At the PBEsol+DMFT at 600 K level, Mn7O8 (Fm-3m) (double counting: following, kelvin: 600) shows a magnetic ions' share of the states at the poorer edge of the gap by DMFT, taken as 0 if there is no gap or a wide band sets it of 6 %. According to PBEsol+DMFT at 600 K with a fixed double counting, VMnP (P-62m) (double counting: fixed, kelvin: 600) has a magnetic ions' share of the states at the poorer edge of the gap by DMFT, taken as 0 if there is no gap or a wide band sets it of 0.0 % and a mean lasting moment of the Mn atoms by DMFT of 1.1 μB.